Simulation summary

Compound & System & Functional & Remark & Binding energy of F relative to interstitial F at 5.4 Å into the amorphous In$_{3}$GaZn$_{2}$O$_{8}$, positive for bound, E$_{F}$ at the a-In$_{3}$GaZn$_{2}$O$_{8}$ VBM [eV] & E$_{b}$ (positive if bound) vs. interstitial F 5.4 Å into amorphous In$_{3}$GaZn$_{2}$O$_{8}$, E$_{F}$ at mid-gap of amorphous In$_{3}$GaZn$_{2}$O$_{8}$ [eV] & Binding energy versus interstitial F 5.4 Å into amorphous In$_{3}$GaZn$_{2}$O$_{8}$, positive if bound, n-type limit with E$_{F}$ at the a-In$_{3}$GaZn$_{2}$O$_{8}$ CBM [eV] \\
\hline
missing O atom with F added, near the boundary of amorphous HfO$_{2}$ on amorphous In$_{3}$GaZn$_{2}$O$_{8}$ & in the amorphous In$_{3}$GaZn$_{2}$O$_{8}$, 0.5 Å away from interface 2 & HSE06 & one site in one model; the defect moves or rebonds away from this site; a lower structure may be missing; not checked against measurements & -1.20 & 1.06 & 1.59 \\